Simulation summary

Task: estimate the PBE0-D3(BJ)//ωB97X-D3(BJ) result for the capture of a free electron by vapor-phase ScCl3(PH3) with dissociation to ScCl3⁻ + PH3 (remark: not checked against measurements).
Answer: 0 K thermochemical limit for the reaction -0.91 eV